DFT results

hybrid DFT (HSE06) run on Mg1 Si1 Sr1 (Pnma) finished: volume = 25.3 Å³ per atom
DFT (r2SCAN) run on Ga1 Mn2 Ta1 (Fm-3m) finished: bulk modulus = 114 GPa
MACE-MPA-0 (machine-learned potential) run on As3 Ga7 N1 P3 (R3m) (remark: without LO-TO splitting) finished: highest zone-center phonon frequency = 529 cm⁻¹
DFT (r2SCAN) run on Mo1 Se4 Sn1 (C2/m) finished: density of states within about 0.2 eV of the Fermi level = 0.544 states/eV per atom